When a Sc dopant on an In site in bixbyite In2O3 in Ia-3 (+2 charge state on the C2 indium site, excluding phonon scattering by free carriers) is calculated with PBEsol (partly with r2SCAN force constants) + T-matrix and Boltzmann transport (remark: the same calculation in r2SCAN missed its lab check on dopants that give free carriers; the defect's scattering is probably a little low), the lattice thermal conductivity at 300 K (1e17 defects/cm³) is 12.8 W/(m K), the lattice thermal conductivity at 300 K (1e18 defects/cm³) is 12.8 W/(m K), the lattice thermal conductivity at 300 K (1e19 defects/cm³) is 12.6 W/(m K), the lattice thermal conductivity at 300 K (1e20 defects/cm³) is 11.2 W/(m K) and the lattice thermal conductivity at 300 K (1e21 defects/cm³) is 7.13 W/(m K).